Calculations on the third transition state in the aqueous cleavage of the Si-O bond of SiF3-OSi(OH)3 (a cluster model of SiO2) by HF with HCl (3 further explicit waters, etchant at 1 mol/L, its parts already together, associative path; at this point: H transfer) with ωB97M-V/SMD//B3LYP-D4 yield a WBI of the Si–O bond to the leaving group of 0.44, a partial charge on the central Si from IAO population analysis of 2.00 e and an IAO-derived partial atomic charge on the O being displaced of -0.92 e. Calculations on the first intermediate in the aqueous cleavage of the Si-O bond of Si-OH at a corner of the cage Si4O6, whose other corners bear H (a cluster model of SiO2) by HF (3 further explicit waters, etchant at 1 mol/L, associative path; at this point: adduct) with ωB97M-V/SMD//B3LYP-D4 yield a WBI of the Si–O bond to the leaving group of 0.69, a partial charge on the central Si from IAO population analysis of 1.90 e, an IAO-derived partial atomic charge on the O being displaced of -0.84 e and a Si–F Wiberg index for the newly created bond of 0.49. With ωB97M-V/SMD//B3LYP-D4, we obtain for the intermediate in the aqueous cleavage of the Si-O bond of Si(OH)3-OCH3 (a cluster model of deposited SiO2) by F⁻ (3 further explicit waters, etchant at 1 mol/L, associative path; at this point: adduct) a WBI of the Si–O bond to the leaving group of 0.55, a partial charge on the central Si from IAO population analysis of 1.90 e, an IAO-derived partial atomic charge on the O being displaced of -0.75 e and a Si–F Wiberg index for the newly created bond of 0.46. With ωB97M-V/SMD//B3LYP-D4, we obtain for the fourth transition state in the aqueous cleavage of the Si-O bond of SiF3-OSi(OH)2F (a cluster model of SiO2) by acid hydrolysis with H3O⁺ (3 further explicit waters, etchant at 1 mol/L, associative path; at this point: Si-O breaks) a WBI of the Si–O bond to the leaving group of 0.15, a partial charge on the central Si from IAO population analysis of 2.11 e and an IAO-derived partial atomic charge on the O being displaced of -0.89 e. Calculations on the first transition state in the aqueous cleavage of the Si-O bond of Si(OSi(OH)3)(OH)2-OSi(OH)3 (a cluster model of SiO2) by H3PO4 (3 further explicit waters, etchant at 1 mol/L, associative path; at this point: Si-O forms) with ωB97M-V/SMD//B3LYP-D4 yield a WBI of the Si–O bond to the leaving group of 0.68, a partial charge on the central Si from IAO population analysis of 1.90 e, an IAO-derived partial atomic charge on the O being displaced of -1.02 e and a WBI(Si–O, forming) of 0.28. Calculations on the first intermediate in the aqueous cleavage of the Si-O bond of Si(OH)2-O in the ring Si(OH)2O(SiH2O) (a cluster model of strained SiO2) by H3PO4 (3 further explicit waters, etchant at 1 mol/L, associative path; at this point: adduct) with ωB97M-V/SMD//B3LYP-D4 yield a WBI of the Si–O bond to the leaving group of 0.51, a partial charge on the central Si from IAO population analysis of 1.87 e and an IAO-derived partial atomic charge on the O being displaced of -1.08 e. With ωB97M-V/SMD//B3LYP-D4, we obtain for the third transition state in the aqueous cleavage of the Si-O bond of Si(OH)3-OSi(OH)3 (a cluster model of SiO2) by HF with HCl (3 further explicit waters, etchant at 1 mol/L, its parts already together, associative path; at this point: Si-O breaks) a WBI of the Si–O bond to the leaving group of 0.20, a partial charge on the central Si from IAO population analysis of 1.97 e and an IAO-derived partial atomic charge on the O being displaced of -0.88 e. Calculations on the intermediate in the aqueous cleavage of the Si-O bond of SiH(SiH3)2-OH (a cluster model of silicon) by HF with H3O⁺ (3 further explicit waters, etchant at 1 mol/L, its parts already together, associative path; at this point: adduct) with ωB97M-V/SMD//B3LYP-D4 yield a WBI of the Si–O bond to the leaving group of 0.16, a partial charge on the central Si from IAO population analysis of 0.69 e, an IAO-derived partial atomic charge on the O being displaced of -0.76 e and a Si–F Wiberg index for the newly created bond of 0.50. Calculations on the second intermediate in the aqueous cleavage of the Si-O bond of Si(CH3)(OH)2-OSiH3 (a cluster model of a low-k organosilicate) by two HF (3 further explicit waters, etchant at 1 mol/L, its parts already together, associative path; at this point: adduct) with ωB97M-V/SMD//B3LYP-D4 yield a WBI of the Si–O bond to the leaving group of 0.30, a partial charge on the central Si from IAO population analysis of 1.84 e, an IAO-derived partial atomic charge on the O being displaced of -0.85 e and a Si–F Wiberg index for the newly created bond of 0.53. Calculations on the second transition state in the aqueous cleavage of the Si-O bond of SiH(OH)2-OSiH3 (a cluster model of hydrogen silsesquioxane) by acid hydrolysis with H3O⁺ (3 further explicit waters, etchant at 1 mol/L, associative path; at this point: Si-O breaks and H transfer) with ωB97M-V/SMD//B3LYP-D4 yield a WBI of the Si–O bond to the leaving group of 0.34, a partial charge on the central Si from IAO population analysis of 1.65 e and an IAO-derived partial atomic charge on the O being displaced of -0.85 e. With ωB97M-V/SMD//B3LYP-D4, we obtain for the first transition state in the aqueous cleavage of the Si-O bond of Si(OH)3-OH by acid hydrolysis with H3O⁺ (3 further explicit waters, etchant at 1 mol/L, associative path; at this point: Si-O forms and H transfer) a WBI of the Si–O bond to the leaving group of 0.52, a partial charge on the central Si from IAO population analysis of 1.90 e, an IAO-derived partial atomic charge on the O being displaced of -0.78 e and a WBI(Si–O, forming) of 0.33. Calculations on the second intermediate in the aqueous cleavage of the Si-O bond of Si(OSiH3)2(OH)-OH (a cluster model of SiO2) by HF (3 further explicit waters, etchant at 1 mol/L, associative path; at this point: adduct) with ωB97M-V/SMD//B3LYP-D4 yield a WBI of the Si–O bond to the leaving group of 0.42, a partial charge on the central Si from IAO population analysis of 1.92 e, an IAO-derived partial atomic charge on the O being displaced of -0.72 e and a Si–F Wiberg index for the newly created bond of 0.49. With ωB97M-V/SMD//B3LYP-D4, we obtain for the first transition state in the aqueous cleavage of the Si-O bond of Si(OH)3-OHf(OH)3 (a cluster model of a silicate of Hf) by OH⁻ (3 further explicit waters, etchant at 1 mol/L, associative path; at this point: Si-O forms) a WBI of the Si–O bond to the leaving group of 0.64, a partial charge on the central Si from IAO population analysis of 1.91 e, an IAO-derived partial atomic charge on the O being displaced of -0.84 e and a WBI(Si–O, forming) of 0.22. With ωB97M-V/SMD//B3LYP-D4, we obtain for the first transition state in the aqueous cleavage of the Si-O bond of Si(OSi(OH)3)(OH)2-OSi(OH)3 (a cluster model of SiO2) by F⁻ (3 further explicit waters, etchant at 1 mol/L, associative path; at this point: Si-F forms) a WBI of the Si–O bond to the leaving group of 0.69, a partial charge on the central Si from IAO population analysis of 1.92 e, an IAO-derived partial atomic charge on the O being displaced of -1.02 e and a WBI(Si–F, forming) of 0.26. With ωB97M-V/SMD//B3LYP-D4, we obtain for aqueous SiF-O at a corner of the cage Si4O6, whose other corners bear H (reactant state, dash marks the bond to be attacked) a WBI of the Si–O bond to the leaving group of 0.71, a partial charge on the central Si from IAO population analysis of 2.02 e, an IAO-derived partial atomic charge on the O being displaced of -1.01 e, a HOMO level of -12.175 eV and a LUMO energy (may be a diffuse state) of 0.788 eV. With ωB97M-V/SMD//B3LYP-D4, we obtain for the second intermediate in the aqueous cleavage of the Si-O bond of Si(OSiH3)2(OH)-OSiH3 (a cluster model of SiO2) by acetic acid (3 further explicit waters, etchant at 1 mol/L, associative path; at this point: adduct) a WBI of the Si–O bond to the leaving group of 0.41, a partial charge on the central Si from IAO population analysis of 1.87 e and an IAO-derived partial atomic charge on the O being displaced of -0.84 e. Calculations on the first intermediate in the aqueous cleavage of the Si-O bond of SiF3-OSiH3 (a cluster model of SiO2) by F⁻ with NH4⁺ (3 further explicit waters, etchant at 1 mol/L, its parts already together, associative path; at this point: adduct) with ωB97M-V/SMD//B3LYP-D4 yield a WBI of the Si–O bond to the leaving group of 0.68, a partial charge on the central Si from IAO population analysis of 2.04 e and an IAO-derived partial atomic charge on the O being displaced of -1.01 e. With ωB97M-V/SMD//B3LYP-D4, we obtain for the first transition state in the aqueous cleavage of the Si-O bond of Si(OH)3-OH by H3PO4 (3 further explicit waters, etchant at 1 mol/L, associative path; at this point: Si-O forms) a WBI of the Si–O bond to the leaving group of 0.75, a partial charge on the central Si from IAO population analysis of 1.91 e, an IAO-derived partial atomic charge on the O being displaced of -0.91 e and a WBI(Si–O, forming) of 0.25. With ωB97M-V/SMD//B3LYP-D4, we obtain for the second transition state in the aqueous cleavage of the Si-O bond of Si(NH2)2(OH)-OSiH3 (a cluster model of silicon oxynitride) by water (helped by H3PO4) (3 further explicit waters, etchant at 1 mol/L, associative path; at this point: H transfer) a WBI of the Si–O bond to the leaving group of 0.69, a partial charge on the central Si from IAO population analysis of 1.82 e and an IAO-derived partial atomic charge on the O being displaced of -1.02 e. Calculations on the fourth transition state in the aqueous cleavage of the Si-O bond of SiF3-OSi(OH)3 (a cluster model of SiO2) by NH2O⁻ (3 further explicit waters, etchant at 1 mol/L, associative path; at this point: Si-O breaks and H transfer) with ωB97M-V/SMD//B3LYP-D4 yield a WBI of the Si–O bond to the leaving group of 0.16, a partial charge on the central Si from IAO population analysis of 1.95 e and an IAO-derived partial atomic charge on the O being displaced of -0.90 e. With ωB97M-V/SMD//B3LYP-D4, we obtain for the second transition state in the aqueous cleavage of the Si-O bond of SiF3-OSi(OH)3 (a cluster model of SiO2) by F⁻ with NH4⁺ (3 further explicit waters, etchant at 1 mol/L, its parts already together, associative path; at this point: Si-O forms) a WBI of the Si–O bond to the leaving group of 0.61, a partial charge on the central Si from IAO population analysis of 2.03 e, an IAO-derived partial atomic charge on the O being displaced of -1.02 e and a WBI(Si–O, forming) of 0.08. With ωB97M-V/SMD//B3LYP-D4, we obtain for the fourth transition state in the aqueous cleavage of the Si-O bond of SiF3-OSi(OH)3 (a cluster model of SiO2) by HF with H3O⁺ (3 further explicit waters, etchant at 1 mol/L, its parts already together, associative path; at this point: Si-O breaks) a WBI of the Si–O bond to the leaving group of 0.03, a partial charge on the central Si from IAO population analysis of 2.08 e and an IAO-derived partial atomic charge on the O being displaced of -0.90 e. Calculations on the second intermediate in the aqueous cleavage of the Si-O bond of Si(OH)3-OH by NH3 (3 further explicit waters, etchant at 1 mol/L, associative path; at this point: adduct) with ωB97M-V/SMD//B3LYP-D4 yield a WBI of the Si–O bond to the leaving group of 0.42, a partial charge on the central Si from IAO population analysis of 1.86 e, an IAO-derived partial atomic charge on the O being displaced of -0.72 e and a Si–N Wiberg index for the newly created bond of 0.45. With ωB97M-V/SMD//B3LYP-D4, we obtain for the second intermediate in the aqueous cleavage of the Si-O bond of SiF3-OSi(NH2)3 (a cluster model of silicon oxynitride) by HF2⁻ (3 further explicit waters, etchant at 1 mol/L, associative path; at this point: adduct) a WBI of the Si–O bond to the leaving group of 0.50, a partial charge on the central Si from IAO population analysis of 1.96 e and an IAO-derived partial atomic charge on the O being displaced of -1.01 e.